S₂Se₂TiZr, ultrathin sheet by PBE+rVV10L -> work function φ 5.46 eV